DFT results

At the r2SCAN level, the (0001) surface of Sn5Te6 (space group R-3m) shows a WF of 5.08 eV.